r²SCAN run on orthorhombic MgW₂MoN₆ (Cmcm, orthorhombic) finished: calculated Eg = 0.0 eV
r²SCAN run on hexagonal ThMn₂Al₃ (P6/mmm, hexagonal) finished: magnetic moment = 1.1 μ_B/atom
r2SCAN+U run on triclinic IrVO₃ (P1̄, triclinic) finished: average volume per atom = 11 A^3/atom
r²SCAN run on CaCr6Sn (P21/m) finished: average volume per atom = 18 A^3/atom
r²SCAN run on In2MoO6 (C2/c) finished: enthalpy of formation = -1.9 eV atom⁻¹
r2SCAN+rVV10 run on Au4S (P-1) finished: mass density = 14.09 g cm⁻³, energy relative to competing phases = 34 meV/atom, atomization energy per atom = 3.67 eV atom⁻¹, density of states at the Fermi level = 0.18 per eV per atom
r2SCAN+rVV10 run on orthorhombic AcSbS₃ (P2₁2₁2₁, orthorhombic) finished: calculated Eg = 1.6 eV
r2SCAN+rVV10 run on monoclinic ScIrSbTe₅ (C2/m, monoclinic) finished: average volume per atom = 29 A^3/atom